DFT results

Q: What does DFT (r2SCAN) give for Ge2In3NiSr3 (P-62m)?
A: The reflectance (450 nm) is 49 %, the reflectance (550 nm) is 55 %, the reflectance (633 nm) is 59 % and the reflectance (650 nm) is 59 %.

Task: estimate the r²SCAN+SOC result for AgAlS2 (P3m1).
Answer: valence spin splitting 17 meV and conduction spin splitting 0.00 meV

Q: What does DFT (r2SCAN) give for MgS8V4 (P-1)?
A: The volume is 18.3 Å³/atom.

Task: estimate the r²SCAN+rVV10 result for I5InRb4 (I4).
Answer: electron density of states mass 4.7 m_e, effective density of conduction states at 300 K 2.6e+20 per cm³, distance to the next conduction band 0.47 eV, hole mass 1.1 m_e, hole density of states mass 4.0 m_e and effective density of valence states at 300 K 2e+20 per cm³

Task: estimate the DFT (r2SCAN) result for SrNi4Al8 (I4/mmm).
Answer: resistivity times mean free path along worst axis 24.2 ×10⁻¹⁶ Ω m²

Q: What does DFT (r2SCAN) give for Ag5BiF8 (I-4)?
A: The density is 7.62 g/cm³.

Task: estimate the DFT (r2SCAN) result for Mg2Zn3Ga2 (C2/m).
Answer: volume 17.4 Å³/atom

Task: estimate the DFT (r2SCAN) result for AgCuIrO4 (Imma).
Answer: site moments (Ag) 0.08 μB, site moments (Cu) -0.40 μB and site moments (Ir) 0.61 μB

Q: What does DFT (r2SCAN) give for AlF6InNa2 (R3)?
A: The electrons per atom (filled shells, In 5s) is 1.8, the band centre from the valence band top (filled shells, In 5s) is -1.14 eV, the electrons per atom (filled shells, In 5p) is 0.4, the band centre from the valence band top (filled shells, In 5p) is -3.96 eV, the electrons per atom (filled shells, Al 3p) is 0.5 and the band centre from the valence band top (filled shells, Al 3p) is -5.10 eV.

Q: What does r²SCAN+rVV10 give for Cs2Ni3Te4 (Fmmm)?
A: The mean Bader basin volume (Cs) is 37.4 Å³, the mean Bader basin volume (Ni) is 16.8 Å³ and the mean Bader basin volume (Te) is 37.5 Å³.

Task: estimate the hybrid DFT (HSE06) result for Br7Cs2RbSr2 (I4/mmm).
Answer: computed least direct gap 5.46 eV and computed band gap with spin-orbit coupling 5.20 eV

Q: What does DFT (r2SCAN) give for La2Ni3Sb4 (P-4m2)?
A: The nearest neighbours (Ni–Sb) is 2.47 Å and the nearest neighbours (La–Ni) is 3.37 Å.

Q: What does r²SCAN+U+rVV10 give for Cl6FeScTl (C2)?
A: The volume is 27.8 Å³/atom.

Q: What does r²SCAN+rVV10 give for AgAs2Ba2Cu (P-6m2)?
A: The nearest neighbours (Ag–As) is 2.59 Å, the nearest neighbours (Cu–As) is 2.59 Å and the nearest neighbours (Ba–Cu) is 3.42 Å.

Q: What does hybrid DFT (HSE06) give for LaBi7Ti6O24 (P1)?
A: The computed band gap is 3.81 eV.

Q: What does r²SCAN+rVV10 give for LaAgSe2 (P-421m)?
A: The electrons per atom (filled shells, Ag 4d) is 9.8, the band centre from the valence band top (filled shells, Ag 4d) is -3.49 eV, the electrons per atom (filled shells, La 5d) is 1.8, the electrons per atom (filled shells, La 4f) is 0.2, the band centre from the valence band top (filled shells, La 4f) is -1.34 eV and the electrons per atom (filled shells, Se 4p) is 4.7.

Q: What does r²SCAN+U give for F5MgMn (P21/c)?
A: The formation energy is -3.20 eV/atom.

Q: What does DFT (r2SCAN) give for F10RbSm3 (Fm-3m)?
A: The mean Bader charge (Rb) is 0.92 e, the mean Bader charge (Sm) is 2.40 e and the mean Bader charge (F) is -0.81 e.

Q: What does GW (G0W0 from r²SCAN) give for ZnIn2SeS3 (P1)?
A: The computed least direct gap is 2.71 eV, the quasiparticle weight at valence top is 0.77, the quasiparticle weight at conduction bottom is 0.80, the computed band gap with spin-orbit coupling is 2.68 eV and the computed least direct gap with spin-orbit coupling is 2.68 eV.

Q: What does DFT (r2SCAN) give for Ca2WO5 (P21/c)?
A: The nearest neighbours (W–O) is 1.87 Å and the nearest neighbours (Ca–O) is 2.30 Å.

Task: estimate the DFT (r2SCAN) result for H3MgNi2 (Cmce).
Answer: mean Bader basin volume (Mg) 5.5 Å³, mean Bader basin volume (Ni) 12.9 Å³ and mean Bader basin volume (H) 4.7 Å³

Task: estimate the r²SCAN+rVV10 result for CrNiSe4 (P2/m).
Answer: resistivity times mean free path along worst axis 44.6 ×10⁻¹⁶ Ω m²

Q: What does DFT (r2SCAN) give for BaGe2LaZn2 (P-3m1)?
A: The interband ε2 (3 eV) is 12 and the interband ε2 (5 eV) is 7.6.

Task: estimate the DFT (r2SCAN) result for Ga4Ni2Y3 (C2/m).
Answer: interband ε2 (3 eV) 11 and interband ε2 (5 eV) 9.7

Task: estimate the DFT (r2SCAN) result for laurionite-type BaClHO.
Answer: electron density of states mass 0.59 m_e, effective density of conduction states at 300 K 1.1e+19 per cm³, distance to the next conduction band 0.29 eV, hole mass 2.8 m_e, hole density of states mass 8.8 m_e and effective density of valence states at 300 K 6.6e+20 per cm³

Task: estimate the DFT (r2SCAN) result for Ca2Fe5B4 (Fmmm).
Answer: log moment slope with log volume 2.47 and hydrostatic bulk modulus 118 GPa

Task: estimate the r²SCAN+U+rVV10 result for Br6Cs2KTi (Immm).
Answer: computed band gap 1.60 eV

Q: What does r²SCAN+rVV10 give for 121Sb Mössbauer spectroscopy of Ba3Cs2Cu2S10Sb2 (C2/m)?
A: The isomer shift against InSb (Sb) is -2.37 mm/s, the quadrupole coupling (Sb) is 12.10 mm/s, the field gradient Vzz (Sb) is -27.6 ×10²¹ V/m² and the field gradient's asymmetry (Sb) is 0.03.

Task: estimate the hybrid DFT (HSE06) result for BeH3Li (P-1).
Answer: computed band gap 6.02 eV

Q: What does DFT (r2SCAN) give for Ti6C3O2N (C2/m)?
A: The permittivity at 633 nm (ε1) is -4.3 and the permittivity at 633 nm (ε2) is 6.3.

Q: What does DFT (r2SCAN) give for Ba3NaO6Pd (R-3c)?
A: The magnetic moment is 0.09 μB/atom.

Q: What does DFT (r2SCAN) give for Al3C3Mo2Sc4 (C2/c)?
A: The volume is 15.5 Å³/atom.